Calculated properties

Q: What does DD-PBE0 give for an H2O impurity (one molecule, intact or as two OH) in underdense amorphous InGaZnO4 (5.24 g/cm³) (at a site beside a void where it rests at charge 0 as two hydroxyls, with O bonded to Zn at 2.11 Å, In at 2.19 Å, Zn at 2.23 Å, and O bonded to Zn at 1.95 Å, Zn at 1.95 Å) (remark: a learned potential made the glass; not checked against measurements, and a related check on crystals missed; one site in one model)?
A: The relative energy of the two-OH form (intact molecule taken as zero) is -0.23 eV.

Task: estimate the HSE06 (relaxed in HSE06) result for one added water molecule (whole or as two hydroxyls) in amorphous In-Zn oxide (In:Zn = 5:1) (at a site beside a void where it rests at charge 0 as two hydroxyls, with O bonded to Zn at 2.00 Å, In at 2.27 Å, In at 2.28 Å, and O bonded to Zn at 2.10 Å, In at 2.20 Å, In at 2.22 Å) (remark: a learned potential made the glass; not checked against measurements, and a related check on crystals missed; one site in one model).
Answer: relative energy of the two-OH form (intact molecule taken as zero) -0.86 eV

Task: estimate the r²SCAN result for one added water molecule (whole or as two hydroxyls) in amorphous Ga-Zn oxide (Ga:Zn = 5:1) (at a site beside a void where it rests at charge 0 as two hydroxyls, with O bonded to Ga at 1.90 Å, Ga at 1.93 Å, Zn at 2.18 Å, and O bonded to Ga at 1.89 Å) (remark: a learned potential made the glass; not checked against measurements, and a related check on crystals missed; one site in one model; includes a lasting rearrangement of the glass).
Answer: relative energy of the two-OH form (intact molecule taken as zero) 0.00 eV

Q: What does HISS give for one absorbed water molecule (undissociated or split into a hydroxyl pair) in an amorphous oxide with cation ratio In:Ga:Zn = 4:1:1 (at a site beside a void where it rests at charge 0 as two hydroxyls, with O bonded to In at 2.06 Å, In at 2.18 Å, and O bonded to Zn at 1.98 Å, In at 2.10 Å) (remark: a learned potential made the glass; not checked against measurements, and a related check on crystals missed; one site in one model; includes a lasting rearrangement of the glass)?
A: The relative energy of the two-OH form (intact molecule taken as zero) is -1.43 eV.